Simulation summary

NiCaC (No. 131) by HSE06 -> enthalpy of formation 0.08 eV per atom
SnK2SeTe (No. 11) by rev-vdW-DF2 (remark: doubtful: it includes the strain energy of another functional's geometry) -> enthalpy of formation -0.85 eV per atom
ZnNiRuTa (No. 216) by SevenNet-l3i5 (machine-learned potential) -> enthalpy of formation -0.30 eV per atom
MnRb2CsO4 (No. 82) by PBEsol -> enthalpy of formation -1.66 eV per atom
Ga4BP4Sb (R3m) by r2SCAN -> enthalpy of formation -0.18 eV per atom
AlInAuAgS2Se2 (No. 5) by PBEsol -> enthalpy of formation -0.46 eV per atom
Cd2ZnNi2Pd (No. 107) by r2SCAN -> enthalpy of formation -0.15 eV per atom
MoAuZn (P4mm) by AM05 -> enthalpy of formation 0.11 eV per atom
AlY3C (No. 221) by RPA@r²SCAN -> enthalpy of formation -0.57 eV per atom
Sr2CaBr6 (No. 166) by r2SCAN (remark: doubtful: it includes the strain energy of another functional's geometry) -> enthalpy of formation -2.47 eV per atom
Pd3TeSe5 (No. 146) by rev-vdW-DF2 (remark: doubtful: it includes the strain energy of another functional's geometry) -> enthalpy of formation -0.30 eV per atom
Ca4PBr5 (No. 12) by LDA -> enthalpy of formation -2.19 eV per atom
CuHg2AlSe4 (I-42m) by PET-OMat-S (machine-learned potential) -> enthalpy of formation -0.40 eV per atom
ZnHfSiO5 (C2/c) by SevenNet-0+D3(BJ) (machine-learned potential) -> enthalpy of formation -2.77 eV per atom
Zr2BiNaO6 (No. 146) by PBEsol (remark: doubtful: two programs disagree under PBEsol) -> enthalpy of formation -2.65 eV per atom
PbCuAg2Te4 (No. 121) by HSE06 -> enthalpy of formation -0.12 eV per atom
AlIn3SbN3 (No. 25) by HSE06 -> enthalpy of formation 0.08 eV per atom
SnCdMgS3 (No. 156) by PBEsol -> enthalpy of formation -0.80 eV per atom
HfCoNiSi2 (I-4m2) by r²SCAN+rVV10 -> enthalpy of formation -0.75 eV per atom
Ta3Ir6Cu2Au (Immm) by r2SCAN -> enthalpy of formation -0.45 eV per atom
ZnCuSr2 (No. 160) by MACE-MPA-0 (machine-learned potential) -> enthalpy of formation -0.16 eV per atom
GaCuLaSc (No. 216) by MS2 -> enthalpy of formation -0.33 eV per atom
AlGaPSb (No. 115) by PBEsol -> enthalpy of formation -0.23 eV per atom
VGeAs (No. 107) by PET-OMAD-S (machine-learned potential) -> enthalpy of formation -0.27 eV per atom
HgCdCuAs2O8 (No. 1) by PBEsol -> enthalpy of formation -1.03 eV per atom
SnBeBaO4 (No. 8) by r²SCAN+D3(BJ)-ATM (remark: doubtful: it includes the strain energy of another functional's geometry) -> enthalpy of formation -2.45 eV per atom
SrSnF6 (R-3m) by r2SCAN -> enthalpy of formation -3.31 eV per atom
PdV2N (No. 194) by r2SCAN -> enthalpy of formation -0.81 eV per atom
Ir3Se8 (No. 148) by r²SCAN+rVV10 (remark: doubtful: it includes the strain energy of another functional's geometry) -> enthalpy of formation -0.37 eV per atom
AgIrW2 (No. 47) by r2SCAN -> enthalpy of formation 0.28 eV per atom
NiRh3Mo2 (No. 187) by r2SCAN (remark: doubtful) -> enthalpy of formation -0.06 eV per atom
Li4OBr2 (No. 139) by r²SCAN+D3(BJ)-ATM -> enthalpy of formation -1.94 eV per atom